Simulation summary

K2NpSnO6 (Fm-3m) | r2SCAN meta-GGA | volume 14 Å³ per atom